Simulation summary

BST50 (R3m) / PBE0 / calculated max. energy gap near E$_F$ 4.329 eV / calculated E$_{LUMO}$ − E$_{HOMO}$ 4.329 eV [observed: Ba0.5Sr0.5TiO3 (alloy, Pm-3m): optical gap = 3.96 eV (film)]
TiSnS$_3$Te (P3m1), neutral vacancy on the Ti sublattice (V$_\text{Ti}$), 24-atom host supercell, chemical potentials taken from the elemental phases / optB88-vdW (remark: doubtful: it includes the strain energy of another functional's geometry) / formation enthalpy 4.05 eV
TiTaAl$_4$ (Imma) / DFT-PBEsol / mean density of states in a window of roughly ±0.4 eV centred on E$_F$ 0.474 states/eV per atom
barium pernitride (C2/c) / DFT (LDA) / mean density of states in a window of roughly ±0.4 eV centred on E$_F$ 0.507 states/eV per atom
Cd2P3I (C2/c), (001) surface, 14.7 Å film / DFT-PBE (remark: doubtful: a missing or small moment may come from starting with too little spin, or none) / work function Φ 4.91 eV
MoRu (P-6m2), (11-20) surface, 4.1 Å film / DFT-PBEsol / work function Φ 4.17 eV
InGa$_4$As$_5$ (R3m) / PET-OMat-S (machine-learned potential) / volume 25.0 Å^3/atom
VMoC (I-4m2) / DFT-PBEsol (remark: without LO-TO splitting) / highest optical phonon frequency at Γ 800 cm-1
Hf$_3$ZrS$_4$Se$_4$ (Pm), nanosheet, 1-layer slab / PBE+D3(BJ) / electron affinity 5.16 eV
HfZrTi$_2$O$_8$ (Amm2) / DFT-PBE (remark: doubtful) / electron band mass 1.05 m₀
MgGeTi2O6 (R3) / DFT-PBE / electron band mass 2.50 m₀
rammelsbergite (NiAs2) (Pnnm), (100) surface, 9.3 Å film / DFT-PBEsol / average nearest-neighbor distance 2.280 Å / slab thickness d between the centres of the outermost atoms 8.855 Å / shortest interatomic contact 2.239 Å
beta-silicon nitride(0001) slab, thickness t = 7.3 Å / DFT (LDA) / electron affinity 4.37 eV [observed: Si3N4 (amorphous): electron affinity = 2 eV]
InGa$_4$AlP$_6$ (P3m1), neutral vacancy on the Ga sublattice (V$_\text{Ga}$) (site 2 of 4), 36-atom host supercell, chemical potentials taken from the elemental phases / PET-OMat-S (machine-learned potential) / formation enthalpy 4.18 eV
Na$_3$LiNb$_4$O$_{12}$ (R3) / DFT-PBE / volumetric mass density 4.142 g/cm3 / average nearest-neighbor distance 1.984 Å / lattice constant a 5.353 Å / cell length c 31.00 Å / average distance between Li and its 6 nearest neighbours 2.305 Å / average distance between Na and its 6 nearest neighbours 2.423 Å
ilmenite lithium niobate, Mg incorporated on the Li sublattice (Mg$_\text{Li}$), substitution level 1/8 / DFT-PBE / total spin moment per cell 0.999 μ_B / largest single-site spin moment (m$_{max}$) 0.122 μ_B